{"formula": "bulk ZrF4", "sg": "C2/c", "case": "etch reaction ZrF4(s) + 3 H2(g) → ZrH3F(g) + 3 HF(g)", "xc": "r²SCAN+rVV10", "energy change of the overall reaction per etched atom [eV]": 9.70}
{"formula": "reaction Co(tmeda)Cl2* → Co(CH3N(CH2)CH2CH2N(CH3)CH3)Cl2* + H* on Al/Co-terminated CoAl(110)", "case": "tmeda: tetramethylethylenediamine", "xc": "harmonic transition-state theory on RPBE//rev-vdW-DF2", "log10 of the reverse reaction rate per site in s⁻¹ at unit coverages and 300 °C": -1.7, "log10 of the reaction probability per incident gas molecule at 300 °C": -17.0}
{"formula": "the gas-phase dissociative electron attachment e⁻ + GeCl2(NMe2) → GeCl(NMe2)⁻ + Cl", "xc": "PBE0-D3(BJ)//ωB97X-D3(BJ)", "remark": "not checked against measurements", "thermodynamic energy threshold E_thr at 0 K [eV]": 1.52}
{"formula": "gas-phase reaction LaCp3(py) → LaCp3 + pyridine", "case": "py: pyridine", "xc": "ωB97M(2)//PBE0-D3(BJ)", "remark": "not checked against measurements", "DH_298 (bond dissociation enthalpy) [kJ mol⁻¹]": 86.2}
{"formula": "Zn atom inserted into amorphous Al2SiO5", "case": "mean over cells' lowest sites", "xc": "HSE06 on r²SCAN geometries", "remark": "not checked against measurements; a learned potential made the glass", "(2+/0) thermodynamic transition level above the valence band edge [eV]": 3.67}
{"formula": "monoclinic HfO2", "case": "aluminum substituting for hafnium paired with a vacancy on the oxygen sublattice (AlHf–VO), charge +2, spin 1/2, on the O site with 3 Hf at a mean 2.08 Å, about C1 symmetry, nucleus: Hf with 6 O at 2.02 to 2.18 Å, 2.13 Å from the atom with the most spin", "xc": "r²SCAN on HSE06 geometries", "remark": "the isotropic part lacks core polarization", "isotropic hyperfine coupling constant of ¹⁷⁷Hf [MHz]": -23.1, "dipolar ¹⁷⁷Hf hyperfine coupling constant T (A∥ = a_iso + 2T) [MHz]": -0.78}
{"formula": "a-InGaZnO4 obtained at a quenching rate of 270 K ps⁻¹", "case": "Zn atom (bonded to 5 O; 2.53 Å from the defect) at an O vacancy holding two H (charge +2; as one H on metal and a hydroxyl; the missing O was bonded to 2 In and 1 Ga; nearest metals Ga at 1.8 Å, In at 2.4 Å, Zn at 2.9 Å, In at 3.0 Å and In at 3.7 Å)", "xc": "r2SCAN", "remark": "not checked against measurements; a learned potential made the glass; without the cell's charged background, about 0.2 eV higher per unit of positive charge; with the core hole its sign may differ", "initial-state chemical shift of the Zn 1s binding energy from its mean in the defect-free film [eV]": -0.23, "Zn 1s binding energy shift without final-state effects, relative to the same atom in the absence of the defect [eV]": 0.14}
{"formula": "an isolated pair of neutral Si and Te atoms", "case": "lowest electronic state found, head-on collision, by centre-of-mass energy", "xc": "scalar-relativistic ωB97M-V", "remark": "not checked against measurements", "r_min at 1 eV [angstrom]": 1.752, "r_min at 3 eV [angstrom]": 1.695, "r_min at 10 eV [angstrom]": 1.559, "r_min at 30 eV [angstrom]": 1.349, "r_min at 100 eV [angstrom]": 1.051, "r_min at 300 eV [angstrom]": 0.801}
{"formula": "CH3C(C)NH2 adsorbed on the Rh(111) surface", "xc": "optB88-vdW//rev-vdW-DF2", "remark": "the same calculation in rev-vdW-DF2 missed its lab check", "ΔE_form with CH4, NH3 and H2 gases as the energy reference [eV]": 2.06}
{"formula": "aluminum nitride AlN", "sg": "P6_3mc, hexagonal", "case": "wurtzite structure, in shear on (0001) along [1-100], other stresses relaxed", "xc": "HSE06 on r²SCAN geometries", "remark": "on a coarse k-mesh that may miss the band edges", "band gap at the r2SCAN maximum stress [eV]": 4.55}
{"formula": "elementary step CHC* → C2* + H* over the silicon-terminated (021) facet of C49-phase TiSi2 (axis convention a < c < b)", "xc": "rev-vdW-DF2", "C–H distance in the transition state, breaking bond [angstrom]": 1.50, "transition-state imaginary-mode wavenumber with immobile slab atoms, sign dropped [1/cm]": 1063, "net charge on the adsorbate at the saddle point (Bader partitioning) [e]": -2.15, "zero-point energy correction to the forward activation energy [eV]": -0.15}
{"formula": "aqueous reaction HF + [Si(OH)3(OAl(OH)3)]⁻ → SiF(OH)3 + [Al(OH)4]⁻", "case": "undissociated molecules at 1 mol/L in pure water, no explicit solvent", "xc": "r²SCAN-D4/SMD//B3LYP-D4", "remark": "checked against only a few measurements; the continuum hydrates HF too weakly; continuum solvation is poor at so high a charge", "reaction free energy at 25 °C [kJ mol⁻¹]": -10.8}
{"formula": "CHF3 adsorbed on Cl-terminated Si(100)-(2×1) with one Cl per dimer atom", "case": "coverage 0.85 per nm², intact", "xc": "rev-vdW-DF2//r²SCAN+rVV10", "remark": "not checked against measurements", "adsorption energy E_ads (negative = exothermic) [eV]": -0.14}
{"formula": "an O vacancy near the interface of HfO2/SiO2 on Si(110)", "case": "0.5 Å into the amorphous SiO2 from interface 1, the upper (110) face of Si against SiO2, total charge 0, reaction: Si-Si + H2 → Si-H + H-Si", "xc": "r²SCAN + harmonic transition-state theory", "remark": "one path at one site in one model; only H's modes are counted; no tunnelling; not checked against measurements", "forward-rate isotope ratio, H over D, at T = 125 °C": 2.6, "forward-rate isotope ratio, H over D, at T = 400 °C": 2.2, "ratio of reverse rate constants for H and D, kr(H)/kr(D), at 125 °C": 2.7, "ratio of reverse rate constants for H and D, kr(H)/kr(D), at 400 °C": 2.0}
{"formula": "calcium silicide CaSi", "sg": "Cmcm, orthorhombic", "case": "native calcium interstitial (Ca_{i}), in an open site, not as a dumbbell, lowest such form found", "xc": "r²SCAN + dilute-defect thermodynamics with r²SCAN vibrations", "remark": "not checked against measurements; uses lower magnetic states in which it wasn't relaxed", "base-10 logarithm of the equilibrium number of defects per lattice site at 400 °C in the stoichiometric compound": -28.1, "log10 ceq (per lattice site) at 400 °C, Ca-rich by 0.2 at.%": -20.4, "log10 ceq (per lattice site) at 400 °C, Si-rich by 0.2 at.%": -34.5}
{"formula": "gas-phase dissociative electron attachment e⁻ + SiMe2(NHMe) → SiMe2 + NHMe⁻", "xc": "B2GP-PLYP-D3(BJ)//ωB97X-D3(BJ)", "remark": "not checked against measurements", "thermodynamic energy threshold E_thr at 0 K [eV]": 2.85}